First-principles data

DFT-LDA gives SrNi2F6 (space group P-31m, #162) a magnetic moment of 0.44 μB per atom.

optB86b-vdW predicts that LaIrCo2 (space group R-3m) (on the lattice of LaFeCo2) has a magnetic moment of 0.46 μB per atom.